First-principles data

- diffusion of the pair of substitutional C and a vacancy on Si sites along the (103)[010] symmetric tilt grain boundary in C11b WSi2: r2SCAN (remark: not checked against measurements) defect segregation energy with respect to bulk WSi₂ (negative = bound) -2.63 eV